compound; space group; case; theory; remark; result
one fluorine atom introduced into the amorphous Ir₄₅Ta₅₅ structure; -; mean over cells; r2SCAN; "not checked against measurements; a site's energy may be too low, if the glass itself settled; a most stable site has a host atom moved to another place, and a lower one may have been missed; the search's rougher settings may have chosen the wrong site or path; an unconverged hop may be higher; a learned potential made the glass"; zero-point energy correction to the activation energy for diffusion -0.01 eV
rock salt-type AlN:Li,Si (2.08% Li, 4.17% Si, relative to all cations); -; stress-free, one quasi-random Al45Si2LiN48 cell; r²SCAN+rVV10; -; "effective coordination number (ECN) of Al 5.9; average length of bonds to Al 2.014 Å; effective coordination number (ECN) of Li 6.0; average length of bonds to Li 2.105 Å; effective coordination number (ECN) of Si 6.0; average length of bonds to Si 1.931 Å"
B1 magnesium oxide; -; Mg-site vanadium, neutral, 3 unpaired electrons; HSE06 (partly with r²SCAN force constants) + T-matrix; "not checked against measurements; leaves out scattering by the defect's spin or reorientation"; lowest resonant phonon-scattering frequency, sharp or broad, from the scattering phase shifts 14 THz
otherwise bare Si(001)-(2×1); -; "reaction GeH3* → GeH2* + H* (decomposition of an adsorbed fragment; the group's H moves to a surface Si atom that is three or more bonds from its site) at the two atoms of one dimer (Si-GeH3 and Ge-H), 2.36 nm² cell"; transition-state theory on RPBE//r²SCAN+rVV10; "r2SCAN+rVV10 missed its lab check on barriers; a bare dimer is flat rather than buckled in some state; a lower path may exist; a spin crossing wasn't calculated; a structure isn't fully relaxed; may be too high, as neighbouring dimers tilt alike at a saddle"; "log10 k (k in s⁻¹) at 400 °C 6.3; log10 k (k in s⁻¹) at 600 °C 7.8; log10 k (k in s⁻¹) at 800 °C 8.7; log10 k (k in s⁻¹) at 1000 °C 9.3"
clean anatase TiO₂ (101) surface; -; reaction NH3 → NH2* + H* (dissociative adsorption), 1.16 nm² cell; rev-vdW-DF2//r²SCAN+rVV10; not checked against measurements; "adsorption energy E_ads of the reactant (negative = exothermic) -1.17 eV; energy of reaction from isolated reactants to product 0.04 eV; reaction energy referenced to the separated reactants, for the most favourable site found -0.03 eV"
Si₂CN₄ (silicon carbodiimide nitride); Aea2, orthorhombic; Rh_Si defect; DD-RSH-CAM; -; "minimum Rh–N interatomic distance in charge state +3 1.90 Å; off-centre displacement of the Rh atom at charge +3 1.31 Å; minimum Rh–N interatomic distance in charge state +1 1.81 Å; off-centre displacement of the Rh atom at charge +1 0.20 Å; minimum Rh–N interatomic distance in charge state 0 1.91 Å; off-centre displacement of the Rh atom at charge 0 0.27 Å"
interfacial V in the Mo(110)/Ti-TiN(111) coincidence interface (Ti-terminated TiN); -; substituting on the most open Mo site, one solute atom per 0.98 nm², matched at 14:13 surface cells, rotated by 0.8°, TiN strained by 0.2% and -2.7%; r2SCAN; "not checked against measurements; an idealized interface, with no sites tried inside the TiN"; E_seg relative to a substitutional site in bulk Mo (negative if bound) 0.30 eV
COH* dissociation to CO* and H* on C54-phase TiSi₂(131) with mixed Si/Ti termination (indexed with a < b < c); -; -; optB88-vdW//rev-vdW-DF2; not checked against measurements; energy of reaction with all species adsorbed separately -0.88 eV
the aqueous cleavage of the Si-Si bond of Si(SiH3)F2-SiH3 (a cluster model of silicon) by OH⁻; -; 6 further explicit waters, etchant at 1 mol/L, associative path; PBE0-D3(BJ)/SMD//B3LYP-D4; "this method missed its lab check; in ωB97M-V/SMD it lies below a neighboring minimum, so is no barrier from that side"; G_rel of the Si–O bond-forming, H-transfer transition state TS1 (25 °C, zero at separated reactants) 23.3 kJ mol⁻¹
a Ge dangling bond (backed by three O) near the interface of GeO2 on Ge(110); -; 2.0 Å into the amorphous GeO2 from interface 2; HISS; "one site in one model; shallow levels aren't counted"; "thermodynamically stable charge state with the Fermi level at the Ge valence band maximum 1 e; most stable charge state for a Fermi level at the Ge conduction-band edge -1 e"
4H-SiC (P63mc) doped with 3.8×10²⁰ cm⁻³ Sb (0.781% of the C sublattice); -; periodic array of neutral dopants, site beside 4 Si (hexagonal), at the undoped r2SCAN lattice, site symmetry 3m, no spin-orbit coupling; LAK on r²SCAN geometries; "not checked against measurements; another form is close in energy, and other methods may prefer it; its carriers are neither clearly free nor bound"; "CBM energy of the doped crystal relative to the pristine CBM, after alignment at the host cores -0.078 eV; remaining spectral weight at the bottom of the conduction band 86 %; Sb-projected weight of the conduction-band edge 2.0 %"
an N dangling bond (backed by three Ga) near the interface of Al2SiO5 on GaN(0001); -; 1.1 Å into the GaN from interface 2, the N face, (000-1), of GaN against Al2SiO5, total charge +1, reaction: among the atoms of N-H + H on an anion, a step that breaks N-H and O-H and forms N-H and O-H; r2SCAN; "one path at one site in one model; the reactants have a lower arrangement; not checked against measurements"; reaction energy, ΔE 0.00 eV